Within PBE, Ti4Al2CO (space group P-3m1) (remark: doubtful: it includes the strain energy of another functional's geometry) is found to have a formation energy of -1.10 eV per atom. Within HSE03, trigonal Sn4ZrGe3 (space group P3m1) (remark: doubtful: the step to a band edge, which was taken from another method's bands, may not hold here) is found to have a theoretical smallest direct gap of 0.479 eV. monoclinic NaLi7O4 (space group Cm) (-0.5% biaxial strain in the (010) plane) was studied in SevenNet-l3i5+D3(BJ) (machine-learned potential), where its volume equals 8.6 Å³ per atom. Within PBE, tetragonal Ta5Ni4Si4 (space group I4/m) is found to have a largest spin moment on one atom of 0.000 μB. Co3PdSi8 (space group Cmmm) was studied in PBE (remark: doubtful: it includes the strain energy of another functional's geometry), where its formation energy equals -0.39 eV per atom. Within MS2, cubic CdZnGa4O8 (space group F-43m) is found to have an electron effective mass of 0.21 electron masses. orthorhombic NbW3Te8 (space group Pmm2) was studied in r2SCAN (remark: doubtful: it includes the strain energy of another functional's geometry), where its formation energy equals -0.18 eV per atom. Within optB88-vdW, tetragonal MoWAl (space group I4mm) is found to have a density of states within about 0.2 eV of the Fermi level of 0.786 states/eV per atom and a mean Fermi velocity of 3.479 10⁵ m/s. Within HSE06, a 2D sheet of GeSb2SeTe3 is found to have a theoretical band gap of 0.96 eV. tetragonal InSnTe2 (space group P4/mmm) (-0.5% biaxial strain in the (001) plane) was studied in LDA, where its density of states within about 0.2 eV of the Fermi level equals 0.411 states/eV per atom, its mean Fermi velocity equals 6.195 10⁵ m/s, its energy relative to the unstrained cell equals 0.570 meV/atom and its mean in-plane stress, positive in tension equals -0.478 GPa. Within LDA, Cu2CdSnO4 (space group P-3m1) (+1.6% biaxial strain in the (11-20) plane) is found to have a volume of 14.2 Å³ per atom. Within PBE+D3(BJ), InBNAs (space group P-6m2) (remark: without LO-TO splitting) is found to have a highest zone-center phonon of 722 cm⁻¹. Within r2SCAN, orthorhombic HfCoPtSi2 (space group Cmme) is found to have a volume of 14.5 Å³ per atom. Within PBE, Au2S (space group Pn-3m) is found to have a theoretical smallest direct gap of 2.179 eV. orthorhombic Zn3SSe2 (space group Cmc21) (-1.5% biaxial strain in the (100) plane) was studied in PBE, where its hole mass (harmonic mean over directions) equals 0.347 m_e. Within PBE, a 2D sheet of PdV2S4Se2 (on the lattice of PdTa2S4Se2) is found to have a density of states within about 0.2 eV of the Fermi level of 0.239 states/eV per atom.